We ran PBEsol on rhombohedral AlYO₃ (R3̄, rhombohedral) and found that its elastic-constant Debye temperature TD is 567.1 K.
When tetragonal Cu₂ZnBr₄ (I4̄2m, tetragonal) is calculated with PBEsol, the elastic-constant Debye temperature TD is 172.1 K.
When hexagonal WPtCu (P6̄m2, hexagonal) is calculated with HSE06, the elastic-constant Debye temperature TD is 354.9 K.
We ran PBEsol on cubic MnRhPtZn (F4̄3m, cubic) and found that its elastic-constant Debye temperature TD is 358.2 K.
We ran PET-OMat-S (machine-learned potential) on monoclinic NaAg₃Sr₂S₄ (Cm, monoclinic) and found that its elastic-constant Debye temperature TD is 261.0 K.
When KLiPdCl6 (P312) is calculated with PBEsol, the elastic-constant Debye temperature TD is 181.2 K.
We ran PBEsol on Ta3Ge4Si2 (C222) and found that its elastic-constant Debye temperature TD is 456.5 K.
When trigonal Al₂B₂P₃As (P3m1, trigonal) is calculated with PBEsol, the elastic-constant Debye temperature TD is 545.3 K.
We ran PBEsol on orthorhombic Zr₄CN (Cmmm, orthorhombic) and found that its elastic-constant Debye temperature TD is 487.6 K.
When Mg6Zr2NbPb3 (C2/m) is calculated with PBEsol, the elastic-constant Debye temperature TD is 309.7 K.
When monoclinic RbVOCl₄ (C2, monoclinic) is calculated with HSE06, the elastic-constant Debye temperature TD is 119.6 K.
When tetragonal CuAgCdSnS₄ (I4̄, tetragonal) is calculated with GAM, the elastic-constant Debye temperature TD is 240.3 K.
We ran PBEsol on tetragonal NbCd₂Ag (P4/mmm, tetragonal) and found that its elastic-constant Debye temperature TD is 243.8 K.
When orthorhombic Mg₂GeO₄ (Imma, orthorhombic) is calculated with PBEsol, the elastic-constant Debye temperature TD is 702.1 K.
We ran HSE06 on tetragonal Li₃NbO₄ (I4̄2m, tetragonal) and found that its elastic-constant Debye temperature TD is 482.0 K.
We ran revPBE0 on orthorhombic ordered Mg₀.₅Zn₀.₅Se (Pna2₁, orthorhombic) and found that its elastic-constant Debye temperature TD is 260.5 K.